cadmium indium aluminum oxide CdInAlO4 (No. 160), (11-20)-oriented surface, film thickness 8.4 Å
functional: PBE
EA: 4.68 eV

GeSi5 (No. 12)
functional: r²SCAN
bulk modulus B_0: 93 GPa

SnTi2CN2 (No. 156), neutral Sn_{Ti} defect (next to 6 N), 24-atom supercell, elemental reference states
functional: PET-MAD-S 1.6 (machine-learned potential)
defect formation energy: 5.88 eV

(0001) layered hexagonal AlN surface, film thickness 12.6 Å
functional: PBE
γ_surf: 0.78 J m⁻²